DFT results

Compound	Space group	Case	Theory	Remark	Result
BaTaS3	P6_3/mmc	(10-10) face, thickness t = 18.0 Å	DFT-PBE	doubtful	density of electronic states g(E) within roughly 0.2 eV on either side of the Fermi level 0.275 states/eV per atom
TaNbN	P4/nmm	(100) surface, 6.3 Å film	DFT-PBE	-	density of electronic states g(E) within roughly 0.2 eV on either side of the Fermi level 0.791 states/eV per atom
CrTiZrN3	Imm2	-	DFT-PBE	-	density of electronic states g(E) within roughly 0.2 eV on either side of the Fermi level 0.356 states/eV per atom; spin polarization ratio near the Fermi energy -17.21 %; largest local spin magnetic moment μ_spin 2.117 μ_B
1T-chromium ditelluride	P-3m1	two-dimensional structure, 2L	r2SCAN+rVV10	-	density of electronic states g(E) within roughly 0.2 eV on either side of the Fermi level 0.452 states/eV per atom; spin polarization ratio near the Fermi energy 35.05 %; largest local spin magnetic moment μ_spin 3.066 μ_B
GaSb (gallium antimonide)	I-4m2	(100) face, thickness t = 8.3 Å	DFT-PBE	-	density of electronic states g(E) within roughly 0.2 eV on either side of the Fermi level 0.382 states/eV per atom
RuRhAl2	-	(110) film, about 10 Å thick	PW91	-	density of electronic states g(E) within roughly 0.2 eV on either side of the Fermi level 0.587 states/eV per atom
rock-salt LaTe	Fm-3m	-	PBE+SOC	-	density of electronic states g(E) within roughly 0.2 eV on either side of the Fermi level 0.725 states/eV per atom; mean Fermi speed 6.102 10⁵ m/s
CoCuSi2	Pmn2_1	(010) face, thickness t = 10.4 Å	DFT-PBE	-	density of electronic states g(E) within roughly 0.2 eV on either side of the Fermi level 0.417 states/eV per atom
MgHgS2	P4/mmm	(110) face, thickness t = 13.6 Å	DFT-r2SCAN	-	density of electronic states g(E) within roughly 0.2 eV on either side of the Fermi level 0.160 states/eV per atom
monoclinic CoGe	C2/m	-	DFT-PBEsol	-	density of electronic states g(E) within roughly 0.2 eV on either side of the Fermi level 0.561 states/eV per atom
Li (lithium metal)	-	(110) surface slab, ~7 Å thick, outermost Li replaced by Ag	LDA (VWN)+SOC	-	density of electronic states g(E) within roughly 0.2 eV on either side of the Fermi level 0.337 states/eV per atom
gamma′-TaCo3	-	(111) face, thickness t = 10.4 Å	DFT-PBE	-	density of electronic states g(E) within roughly 0.2 eV on either side of the Fermi level 1.393 states/eV per atom